formula	space group	case	functional	remark	result
Ca3GeIn3Pd2	P-62m	(10-10) facet, slab thickness = 6.6 Å	r2SCAN+D3(BJ)-ATM	-	workfunction 2.96 eV
Ga5RuU	P4/mmm	-	DFT (r2SCAN)	not the ground state	average DOS within approximately ±0.4 eV of the Fermi level 0.628 states/eV per atom; spin polarization near EF 30.14 %; highest spin moment of any atom 2.037 μB
AgGa2LaRh	Cmme	Au_Ag defect, 1 out of 6	DFT (r2SCAN)	-	lattice parameter a 6.183 Å; cell length b 6.193 Å; lattice parameter c 10.42 Å; mean dopant-site bond length (CN = 5) 2.616 Å; relative change in mean atomic volume -0.226 %
CNNb2	P3m1	-	WC	-	average DOS within approximately ±0.2 eV of the Fermi level 0.364 states/eV per atom